Simulation summary

Calculations on Ni3In2SbO8 in R-3m with r2SCAN yield a V/N of 12.0 Å³/atom.